DFT results

Q: What does r2SCAN+U shifted to the HSE06 gap give for monoclinic BaFe₂O₇Si₂ (P2₁/c)?
A: The refractive index in the long-wavelength limit is 1.76, the high-frequency dielectric constant ε_∞ is 3.09, the 589 nm refractive index is 1.78, the Δn (long-wavelength limit) is 0.018, the double refraction for 589 nm light is 0.023 and the Abbe's number is 40.
Experimentally, it has a refractive index of 1.74 (andremeyerite, single crystal, at 589 nm, middle principal value, natural crystal, minor Mn and Mg).

Task: estimate the r2SCAN result for SrBr2·H2O (Pnma).
Answer: K/μ 2.13, longitudinal speed of sound 3.50 km s⁻¹, shear sound velocity 1.88 km s⁻¹, average speed of sound 2.10 km s⁻¹, θ_Debye 234 K and amorphous limit of the lattice thermal conductivity 0.57 W/m-K

Task: estimate the r2SCAN result for cubic Ge₃La₄ (I4̄3d).
Answer: V_zz(La) -5.72 ×10²¹ V/m², electric field gradient asymmetry η at the lanthanum nucleus 0.00, absolute value of the nuclear quadrupole coupling constant of lanthanum 28.5 MHz, highest nuclear quadrupole resonance frequency of lanthanum 6.11 MHz, V_zz(Ge) 4.49 ×10²¹ V/m² and electric field gradient asymmetry η at the germanium nucleus 0.00

Task: estimate the r2SCAN result for rhombohedral Ba₃Pd₂Pt₇ (R3̄m).
Answer: reflectivity for light of wavelength 450 nm 53 %, reflectivity for light of wavelength 550 nm 58 %, reflectivity for light of wavelength 633 nm 57 % and reflectivity for light of wavelength 650 nm 57 %